Calculated properties

When the etch step (*O)Si(OH)3 + H2O(g) → *OH + Si(OH)4(g) (H2O breaking the last Si-O back bond; once the site has reacted with 1 H2O) on amorphous SiO2 with 4.1 OH per nm² (at a site where one Si atom starts bonded to O at 1.61, O at 1.62, O at 1.63, O at 1.64 Å, 1.45 nm² cell) is calculated with ωB97M-V//r2SCAN+rVV10 with a CCSD(T) cluster correction (remark: not checked against measurements; one patch of a glass that a learned potential made; one site of one small amorphous model; the surface is metastable, as it has a lower form), the adsorption energy before reaction (negative if bound) is -0.69 eV, the reaction energy (from the separated reactants to the separated products) is 0.85 eV, the reaction energy (from the separated reactants to the adsorbed products, before desorption) is -0.36 eV and the desorption energy of the gaseous product is 1.21 eV.
We ran RPBE on one Mo adatom on 0.25 ML O/Ru(0001) (remark: the same calculation in r2SCAN+rVV10 missed its lab check on metal adatoms; a lower site may have been missed; the adatom is metastable, as it's lower once it enters or rearranges the surface; the added element's arrangement is assumed) and found that its adsorption energy from the free atom (negative if bound) is -5.444 eV.
When an adlayer of atomic Si on Si-terminated IrSi(011) (axes b < a < c) (slab cell with a surface area of 1.57 nm²) is calculated with RPBE//rev-vdW-DF2 (remark: not checked against measurements; lies above a mixture of thinner and denser layers in rev-vdW-DF2), the mean formation energy per adsorbate (5.1 per nm², against SiH4(g) and H2(g)) is -0.29 eV.
We ran harmonic transition-state theory on r2SCAN+rVV10//rev-vdW-DF2 on the reaction Rh(Me-amd)(CO)2* + H* → Rh(CO)2* + HMe-amd* on Rh(111) (HMe-amd: N,N'-dimethylacetamidine, Me-amd: N,N'-dimethylacetamidinate) (remark: the same calculation in rev-vdW-DF2 missed its lab check on barriers; DFT didn't follow the whole path; the slab's lower magnetic state isn't used) and found that its log10 of the forward rate constant in s⁻¹ (200 °C, per site at unit coverages) is 3.0, its log10 of the forward rate constant in s⁻¹ (300 °C, per site at unit coverages) is 4.8, its log10 of the forward rate constant in s⁻¹ (400 °C, per site at unit coverages) is 6.1 and its log10 of the backward rate constant in s⁻¹ (300 °C, per site at unit coverages) is 7.2.
When Si3H8 adsorbed on hydroxylated α-Al2O3(0001), with 15.3 bridging OH per nm² (coverage 0.73 per nm², intact) is calculated with r2SCAN+rVV10, the vacuum level shift on adsorption is 0.09 eV.
We ran CCSD(T)//ωB97X-D3(BJ) on the reaction Zn(GeH3)Cl(g) + e⁻ → Zn(GeH3)⁺(g) + Cl(g) + 2e⁻ (remark: not checked against measurements) and found that its thermochemical threshold energy at 0 K is 11.44 eV.
When the reaction TiFCl3(g) + e⁻ → TiFCl2⁺(g) + Cl(g) + 2e⁻ is calculated with CCSD(T)//ωB97X-D3(BJ) (remark: not checked against measurements; some of this molecule's thresholds have a large triples correction), the thermochemical threshold energy at 0 K is 13.03 eV.
We ran r2SCAN+rVV10 on the reaction Hf(NMe2)4 → C8H23HfN4* + H* (by C-H scission; Hf(NMe2)4 = tetrakis(dimethylamido)hafnium) at a full inhibitor layer of iodoethane (bound by EtI → C2H5* + I*; 2.7 per nm²), less one molecule per cell, on bare Cu(111) (1.48 nm² cell) (remark: an unconfirmed saddle) and found that its reacting C-H distance at the transition state is 1.77 Å, its reacting H-Cu distance at the transition state is 1.97 Å and its reacting C-Cu distance at the transition state is 2.87 Å.
When an O atom (neighbours Ga at 1.86 Å (which has 5 O), Zn at 1.88 Å (4 O), In at 2.20 Å (5 O); 3.08 Å from the defect) at an O vacancy (charge 0; the missing O was bonded to 3 In; nearest metals In at 1.8 Å, In at 2.0 Å, In at 2.6 Å, Ga at 3.4 Å and Ga at 4.0 Å) in amorphous InGaZnO_x (In/Ga/Zn molar ratio 1/2/1) is calculated with LAK with a full core hole on r2SCAN geometries (remark: such values missed their lab check; a learned potential made the glass; includes a lasting rearrangement of the glass), the shift of the onset of the O K-edge absorption (relative to the same atom without the defect) is -0.35 eV and the shift of the centroid of the O K-edge absorption (relative to the same atom without the defect) is 0.05 eV.
When the reaction Si2H6(g) → Si2H5* + H* (dissociative adsorption) at the two atoms of one dimer (bare Si and bare Si) on clean Si(001)-(2×1) with one subsurface P atom just below the reaction site (in-plane supercell area 2.36 nm²) is calculated with transition-state theory on r2SCAN+rVV10 (remark: this method missed its lab check on barriers), the log10 of the rate constant of crossing the barrier in s⁻¹ (from the adsorbed state, 800 °C) is 10.9 and the log10 of the rate constant of crossing the barrier in s⁻¹ (from the adsorbed state, 1000 °C) is 11.2.
We ran RPBE//rev-vdW-DF2 on Co(acac)2 adsorbed on Si-terminated CoSi2(111) precovered with 4.0 Si per nm² (1.49 nm² cell, acac: acetylacetonate) (remark: the same calculation in rev-vdW-DF2 missed its lab check on clean surfaces) and found that its adsorption energy (negative if bound) is 0.08 eV.
When Ti randomly substituted for Ta in ditantalum nitride (P-3m1) (18% of Ta sites, equivalent to 12.1 per 100 total lattice sites, no thermal vibrations, isotropic average) is calculated with LDA + Kubo-Greenwood on PBEsol geometries (remark: not checked against measurements; the extrapolation to zero broadening is over 20% unsure), the residual resistivity is 9.2 μΩ cm and the residual resistivity per defect concentration is 0.76 μΩ cm per % of sites.
When a C atom (in C12H30HfN3; bonded to 3 H and C; one of 6 alike) of the adsorbed product of the step Si-H* + Hf(NEt2)4 → Si-Hf(NEt2)3* + HNEt2 on hydrogen-passivated Si(100)-2×1 surface with a single H on every dimer atom (coverage = 0.85/nm2) is calculated with HSE06 ΔSCF on r2SCAN+rVV10 geometries (remark: not checked against measurements; the product may have lower forms), the core-level C 1s binding-energy shift (relative to C bonded to 3 H and C in gaseous Hf(NEt2)4) is -0.12 eV.
When Sb_C at the ISF on the (111) plane in carbon (Fd-3m) (defect charge of +1) is calculated with HSE06 on r2SCAN geometries (VASP) (remark: not checked against measurements), the segregation energy (on the site nearest the fault plane, negative if bound) is -0.753 eV.
We ran r2SCAN-D4//ωB97X-D3(BJ) on gaseous Ni(O2CH)2 (name: bis(formato)nickel) (remark: not checked against measurements; a ground state's spin is unsure) and found that its vertical ionization energy is 10.07 eV, its adiabatic ionization energy is 9.12 eV, its vertical electron affinity is 1.02 eV and its adiabatic electron affinity is 1.75 eV.
We ran DD-PBE0 on a substitutional fluorine impurity (F_O) in an amorphous oxide of Ga and Zn in the atomic ratio 1:5 (n-type limit (EF at the CBM), chemical potentials set by ½F2 and ½O2, original first shell of the O site: Ga at 1.84 Å, Zn at 1.96, 2.06 and 2.15 Å) (remark: a learned potential made the glass; not checked against measurements; one site in one model) and found that its formation energy (charge +1) is 0.15 eV.